Calculated properties

We ran a mean-field microkinetic model on optB88-vdW//rev-vdW-DF2 (worse than guessing on published processes) on thermal atomic layer deposition of rhodium on Rh(111) from alternating pulses of Rh(hfac)(CO)2 and Zn(C2H5)2 (doses: 10 Pa for 2 s then 100 Pa for 10 s, with 5 s purges, hfac: hexafluoroacetylacetonate) (remark: this model missed its lab check; the model has no sink for the precursor's carbon, so any that stays limits growth; saturation is unsure, as dense layers rebuild the surface; no growth of Rh, with solid C favoured; that may be false, as this functional puts deposition too far uphill; a gap in growth may be false, as a full layer can jam in the model) and found that its net Rh growth per cycle (400 °C) is 0.00 atoms/nm².